## In3GaAsSb3 (R3m), (11-20) surface, 6.7 Å film
HSE06 results
electron affinity: 4.3 eV

## cubic C6Cr23 (Fm-3m, No. 225), Cd_{Cr} (4-fold site), on 1 of 23 sublattice sites
optB86b-vdW results
density of states within about 0.4 eV of the Fermi level: 0.908 states/eV per atom

## trigonal FeMnNiPd (P3m1, No. 156), Pt_{Ni}, 11.1% Pt substitution
r2SCAN results
density of states within about 0.4 eV of the Fermi level: 0.618 states/eV per atom
spin polarisation near the Fermi level: -35.81 %
largest spin moment on one atom: 3.383 μB

## monoclinic Si4TiV (C2/m, No. 12)
HSE06 results
density of states within about 0.4 eV of the Fermi level: 0.307 states/eV per atom

## (11-20)-oriented trigonal LiLuTe2 surface (P-3m1, No. 164), 4.2 Å thin film
HSEsol results
ionization potential: 6.2 eV

## RhPt3 (Pm-3m), (111) surface, 4.5 Å film
WC results
remark: doubtful: it includes the strain energy of another functional's geometry
surface energy: 2.2 J/m2

## (100)-oriented monoclinic N2S2Sr5 surface (C2/m, No. 12), 11.3 Å thin film
HSE06 results
mean distance to the nearest neighbour: 2.651 Å
distance between the film's outermost nuclei: 8.865 Å
shortest distance between two atoms: 2.465 Å

## tetragonal AlMg4Pt5 (P4/mmm, No. 123), Zn_{Al}, on 1 of 4 sublattice sites
r2SCAN+SOC results
density of states within about 0.4 eV of the Fermi level: 0.236 states/eV per atom